Computed values

* HgMnBr5 in No. 2: r2SCAN+U+rVV10 sizes of spin moments (with spin-orbit coupling, Mn) 4.02 μB, net spin moment (with spin-orbit coupling) 4.01 μB per formula unit